PBEsol (partly with r2SCAN force constants) + T-matrix and Boltzmann transport run on diamond-cubic Ge (space group Fd-3m), interstitial Cr, charge +1, 5 unpaired electrons, no free-carrier scattering, 1e20 defects/cm³ (remark: the same calculation in r2SCAN missed its lab check on dopants that give free carriers; leaves out scattering by the defect's spin or reorientation; the host's gap nearly or wholly closes in this functional; rough, as an atom is too loosely held to be harmonic; sensitive to a small gap between the defect's levels) finished: κ_lat(200 K) = 37.0 W m⁻¹ K⁻¹, κ_lat(400 K) = 21.4 W m⁻¹ K⁻¹, κ_lat(600 K) = 15.0 W m⁻¹ K⁻¹
PBEsol (partly with r2SCAN force constants) + T-matrix and Boltzmann transport run on indium monophosphide (InP), As on the In site (As_In), q = +1, 1 unpaired spin, defect density 1e20 cm⁻³, without phonon-carrier scattering (remark: the same calculation in r2SCAN missed its lab check on dopants that give free carriers; the defect's scattering is probably a little low; leaves out scattering by the defect's spin or reorientation; from a small supercell, whose images affect the defect strongly) finished: κ_lat(200 K) = 26.3 W m⁻¹ K⁻¹, κ_lat(400 K) = 15.2 W m⁻¹ K⁻¹, κ_lat(600 K) = 10.6 W m⁻¹ K⁻¹